Computed values

anatase TiO2 (101) (bulk I41/amd, free-standing slab, 4 cation layers), 2×1 cell, with 1 H2O taken up on each face per 39 Å² cell; PBEsol on r2SCAN+rVV10 geometries (remark: not checked against measurements; these methods wrongly put other TiO2 phases below rutile); energy relative to the bulk rutile (P42/mnm) phase and free H2O at 0 K: 7.2 meV per cation; energy of the crystal that it was cut from relative to the bulk rutile (P42/mnm) phase: -63.4 meV per cation